Simulation summary

## Zr2Ti3Ir (space group R-3m), Ta substituting for Zr, 1 in 8
r2SCAN results
substitution energy: 0.4 eV

## NiLi2O3 (space group C2/m), (010) facet, 12.6 Å film
HSE06 results
net magnetic moment: 0.1 μB/atom

## Ba2MgAu4Si3 (space group P-4m2), As substituting for Si (4-fold site), 1 in 12
rev-vdW-DF2 results
density of states within about 0.4 eV of the Fermi level: 0.424 states/eV per atom

## Ba2CuO3 (space group Immm), Y substituting for Ba, 10% Y
r2SCAN results
lattice constant a: 3.701 Å
lattice constant b: 4.040 Å
lattice constant c: 13.38 Å
mean distance from the doped site to its 7 nearest neighbours: 2.437 Å
change in volume per atom: -2.042 %